[r2SCAN] SrB2PtO6 (R-3), at 2 GPa: total (electronic + ionic) dielectric constant = 8.2
[WC] CsNaCdS2 (P3m1, #156): theoretical smallest direct gap = 1.116 eV
[r²SCAN+D3(BJ)-ATM] Ag2AlF5 (Immm): enthalpy of formation = -2.54 eV/atom
[r2SCAN] ZrNbAl6 (C2/m): volume per atom = 16.6 Å^3/atom
[r2SCAN] ZrAgSn (I4mm, #107): mass density = 8.352 g/cm3, mean NN distance = 3.017 Å, unit-cell edge length a = 3.192 Å, c lattice constant = 12.40 Å, avg. NN distance at the Sn site (12 neighbors) = 3.123 Å
[rVV10] Sn3S5Te (P3m1, #156), fixed Zr3S5Te cell (remark: without LO-TO splitting): top zone-centre optical mode = 325 cm^-1
[LDA] ScCu4Ga (Cmmm, #65), fixed YCu4Ga cell: density of states within about 0.2 eV of the Fermi energy = 0.535 states/eV per atom
[PET-OMAD-S (machine-learned potential)] Sc4As3N (Pm-3m, #221): elastic-constant Debye temperature TD = 468.0 K
[MACE-MPA-0 (machine-learned potential)] GeSiCSn (P3m1): lowest optical-branch frequency at the BZ center (negative for an imaginary mode) = 81.94 cm^-1
[LDA] YFBr2 (P63/mmc): lowest optical-branch frequency at the BZ center (negative for an imaginary mode) = -36.03 cm^-1
[PET-OMat-S (machine-learned potential)] Cu2Au2Ag (C2/c, #15), biaxially strained by -0.75% in the (001) plane: volume per atom = 15.5 Å^3/atom
[HSE06] Ta2TiIr (Fm-3m): volume per atom = 16.1 Å^3/atom
[PET-OMat-S (machine-learned potential)] NaPS2 (C2/c) (remark: without LO-TO splitting): top zone-centre optical mode = 464 cm^-1
[HSE06] La2Sc2AlN5 (R3m, #160): theoretical smallest direct gap = 1.067 eV
[HSE06] Sr2TiZrO6 (C2/m, #12): theoretical smallest direct gap = 4.252 eV
[PET-OMAD-S (machine-learned potential)] Pb3SnSe4 (R-3m, #166): lowest optical-branch frequency at the BZ center (negative for an imaginary mode) = 37.33 cm^-1